Simulation summary

Compound; System; Functional; Result
the second transition state in the aqueous cleavage of the In-N bond of InF2(H2O)-NHIn(OH)2(H2O) (a cluster model of InN) by HF with H3O⁺; "3 further explicit waters, etchant at 1 mol/L, its parts already together, a path on which the metal first binds the new group; at this point: In-N breaks and 2 H transfers"; B3LYP-D4/C-PCM; "In-N distance (bond to the leaving group) 2.997 Å; magnitude of the imaginary frequency 134 cm-1"
aqueous InCl2(H2O)-NHIn(OH)2(H2O); before any attack on the bond shown by the dash; B3LYP-D4/C-PCM; In-N distance (bond to the leaving group) 2.165 Å